| formula | system | functional | remark | C-H bond length (min) [Å] | C-H bond length (max) [Å] | shortest C–C bond length [Å] | maximum bond distance r_max(C–C) [Å] | height above the topmost non-hydrogen atom of the adsorbate-free surface [Å] |
|---|---|---|---|---|---|---|---|---|
| SiO₂ (amorphous, 4.1 surface OH per nm²) | C atom (in a molecule with no bond to the surface; bonded to 2 H and 2 C) of intact adsorbed EtCOOH, surface coverage 0.69 nm⁻² | r2SCAN+rVV10 | one small patch, and a learned potential made the glass; the surface is metastable, as it has a lower form | 1.09 | 1.10 | 1.50 | 1.52 | -1.1 |